yttrium neptunium hydride (YNpH4) (space group P4/mmm) by r2SCAN+SOC (remark: doubtful: it includes the strain energy of another functional's geometry) -> NpH2–YH2 mixing energy (Fm-3m endmembers as reference) -11.55 meV/atom